Calculated properties

gaseous ZrCl3(OSiMe3), name: trichloro(trimethylsiloxo)zirconium by ωB97M-V//ωB97X-D3(BJ) => C 2p contribution to the orbital from which the electron is removed in vertical ionisation 54 %, O 2p contribution to the orbital from which the electron is removed in vertical ionisation 19 %, Si 3p contribution to the orbital from which the electron is removed in vertical ionisation 9 %, H 1s contribution to the orbital from which the electron is removed in vertical ionisation 6 %, Cl 3p contribution to the orbital from which the electron is removed in vertical ionisation 5 %, r_rms of the orbital vacated on vertical ionisation 2.1 Å
Si–N bond cleavage in the silicon nitride cluster model Si(NHSiH3)2F-NHSiH3 by F⁻ with NH4⁺ in aqueous solution, 3 further explicit waters, etchant at 1 mol/L, its parts already together, associative path by LC-ωPBE-D3(BJ)/SMD//B3LYP-D4 (remark: this method missed its lab check) => Gibbs free energy of the reactant complex relative to the separated reactants at 25 °C 26.2 kJ/mol, ΔG‡(TS1) vs. separated reactants (Si–F formation, 25 °C) 49.3 kJ/mol, ΔG(INT1, adduct) at 25 °C relative to separated reactants 13.7 kJ/mol, relative free energy of the second transition structure (H transfer) at 25 °C, with the sum of the isolated reactants set to zero 29.0 kJ/mol, relative free energy at 25 °C of the adduct formed as the second intermediate, with the sum of the isolated reactants set to zero 26.8 kJ/mol, ΔG(separated reactants → Si-N cleavage TS3) at 25 °C 49.6 kJ/mol